Compound & Symmetry & Theory & Mean bond length between the Ag site and its 12 nearest neighbours [angstrom] \\
\hline
Ag4V & C2/m & PBEsol & 2.847 \\
Ag2CuZn & C2/m & r²SCAN & 2.775 \\